With HISS, we obtain for interstitial H near the interface of nitrided SiO2 on 4H-SiC(11-20) (2.3 Å into the amorphous SiO2 from interface 1, bonded to 1 N at charge +1, bonded to 1 Si at charge -1) (remark: one site in one model; its depth differs with its charge; the same calculation in HSE06 missed its lab check) a U_eff = E(q+1) + E(q−1) − 2E(q) at q = 0 of -2.25 eV.